Simulation summary

- NaGe6 (No. 63): GFN1-xTB (tight binding) (remark: doubtful: it relaxed to a cell whose proportions differ from the given one's by over 8%) electronic density of states near the Fermi level (within about 0.4 eV) 0.270 states/eV per atom
- Sc3In3SnSe8 (R-3m): r2SCAN meta-GGA electronic density of states near the Fermi level (within about 0.4 eV) 0.141 states/eV per atom
- Si3GeSn2 (No. 156), -2% biaxial strain in the (0001) plane: DFT (PBEsol) electronic density of states near the Fermi level (within about 0.4 eV) 0.191 states/eV per atom, strain energy per atom 9.562 meV per atom, mean in-plane normal stress in the tension-positive convention -3.018 GPa
- Pd3Cd7 (Im-3m): TM (remark: doubtful) electronic density of states near the Fermi level (within about 0.4 eV) 0.402 states/eV per atom
- ordered TaPdGe0.5Si0.5 (No. 26): vdW-DF2 electronic density of states near the Fermi level (within about 0.4 eV) 0.567 states/eV per atom
- MgScTi4Co6 (I4/mmm): r2SCAN meta-GGA electronic density of states near the Fermi level (within about 0.4 eV) 0.377 states/eV per atom, spin polarization near the Fermi level 70.36 %, max. atomic spin moment ms 1.143 Bohr magnetons
- Nb3MoSe2Te6 (No. 156): DFT-LDA electronic density of states near the Fermi level (within about 0.4 eV) 0.666 states/eV per atom
- La6CuAuAl6Si4 (No. 189), +4.5% biaxial strain in the (0001) plane, other dimensions held: optPBE-vdW electronic density of states near the Fermi level (within about 0.4 eV) 0.500 states/eV per atom
- Sc3Ta2N5O2 (I4/mmm): DFT (PBEsol) electronic density of states near the Fermi level (within about 0.4 eV) 0.086 states/eV per atom
- CdCu7O8 (No. 156): r2SCAN meta-GGA electronic density of states near the Fermi level (within about 0.4 eV) 1.035 states/eV per atom
- ZrNbMo2Cr4C4 (No. 107), at 5 GPa: HSE06 hybrid DFT electronic density of states near the Fermi level (within about 0.4 eV) 0.452 states/eV per atom
- In7Pb5 (No. 25), +2.25% biaxial strain in the (001) plane, other dimensions held: HSE06 hybrid DFT electronic density of states near the Fermi level (within about 0.4 eV) 0.436 states/eV per atom, mean in-plane normal stress in the tension-positive convention 1.776 GPa
- R-phase NiTi (No. 147), +1.12% shear strain between [0001] and [1-100]: HISS electronic density of states near the Fermi level (within about 0.4 eV) 0.613 states/eV per atom
- Ge3Si2C (No. 156): GFN1-xTB (tight binding) electronic density of states near the Fermi level (within about 0.4 eV) 0.197 states/eV per atom
- ZrNb2WS8 (No. 156): rev-vdW-DF2 electronic density of states near the Fermi level (within about 0.4 eV) 0.458 states/eV per atom
- Fe5MnPt6 (No. 71): DFT (PBEsol) (remark: not the ground state) electronic density of states near the Fermi level (within about 0.4 eV) 0.876 states/eV per atom, spin polarization near the Fermi level -15.36 %, max. atomic spin moment ms 3.404 Bohr magnetons
- Cr5B3 (No. 140), at 12 GPa: r²SCAN-L electronic density of states near the Fermi level (within about 0.4 eV) 0.780 states/eV per atom
- Sn5SiGe6 (No. 156): HSE06 hybrid DFT electronic density of states near the Fermi level (within about 0.4 eV) 0.034 states/eV per atom
- Ag9Cu3Sn4 (No. 6), -4.5% biaxial strain in the (010) plane: r2SCAN meta-GGA electronic density of states near the Fermi level (within about 0.4 eV) 0.257 states/eV per atom, mean in-plane normal stress in the tension-positive convention -6.892 GPa
- In2PAs (P3m1): r2SCAN meta-GGA electronic density of states near the Fermi level (within about 0.4 eV) 0.333 states/eV per atom, relative energy taking the P-3m1 atomic ordering with 12% unlike-species pairs as zero 0.415 meV per atom
- W4Cr9 (R-3m), -2.4% biaxial strain in the (0001) plane: rVV10 electronic density of states near the Fermi level (within about 0.4 eV) 1.099 states/eV per atom
- CoFe3N4 (No. 25): DFT (PBEsol) electronic density of states near the Fermi level (within about 0.4 eV) 0.599 states/eV per atom, energy per atom referenced to the Pc atomic arrangement 1.020 meV per atom
- USSe (No. 62), +1.5% uniaxial strain along [100], other dimensions held: r2SCAN meta-GGA electronic density of states near the Fermi level (within about 0.4 eV) 0.491 states/eV per atom, spin polarization near the Fermi level 95.08 %, max. atomic spin moment ms 1.933 Bohr magnetons
- CaPdAgSn2 (No. 5): optB88-vdW electronic density of states near the Fermi level (within about 0.4 eV) 0.415 states/eV per atom
- ScAg2O4 (No. 88), -2% biaxial strain in the (001) plane: DFT (PBEsol) (remark: doubtful: the average over energy may be far from the value at the Fermi level itself, and can even change the other way) electronic density of states near the Fermi level (within about 0.4 eV) 0.496 states/eV per atom
- Mn6Fe3Co2Ni (No. 8), +1% biaxial strain in the (001) plane: HSE06 hybrid DFT electronic density of states near the Fermi level (within about 0.4 eV) 0.751 states/eV per atom, strain energy per atom 3.592 meV per atom, mean in-plane normal stress in the tension-positive convention 5.598 GPa
- Pt6Ga8Si (No. 148): HSE06 hybrid DFT electronic density of states near the Fermi level (within about 0.4 eV) 0.178 states/eV per atom
- Nb4Mn4Ni4Zn3Ga (No. 215): DFT (PBEsol) electronic density of states near the Fermi level (within about 0.4 eV) 0.853 states/eV per atom, Voigt–Reuss–Hill shear modulus 57.07 GPa, VRH Young's modulus 156.8 GPa, elastic stiffness coefficient c11 243.6 GPa, elastic stiffness coefficient c12 187.5 GPa, elastic stiffness coefficient c44 91.49 GPa
- ordered NbMo2.5W2.5 (No. 13), +1% biaxial strain in the (001) plane, other dimensions held: r2SCAN meta-GGA electronic density of states near the Fermi level (within about 0.4 eV) 0.465 states/eV per atom, strain energy per atom 6.353 meV per atom, mean in-plane normal stress in the tension-positive convention 6.253 GPa
- PtPd3Fe4 (No. 139), spins alternating (110) planes: DFT (PBEsol) electronic density of states near the Fermi level (within about 0.4 eV) 1.098 states/eV per atom, max. atomic spin moment ms 2.871 Bohr magnetons, relative energy vs. the run started from ferromagnetic order 74.68 meV per Fe atom
- MnFe2Pd2Ni7 (No. 25), +1.5% biaxial strain in the (001) plane: DFT (PBEsol) electronic density of states near the Fermi level (within about 0.4 eV) 0.868 states/eV per atom, spin polarization near the Fermi level -41.03 %, max. atomic spin moment ms 3.370 Bohr magnetons, strain energy per atom 3.831 meV per atom, mean in-plane normal stress in the tension-positive convention 3.515 GPa
- Pt3Cu2Al (Cmmm): SG4 electronic density of states near the Fermi level (within about 0.4 eV) 0.377 states/eV per atom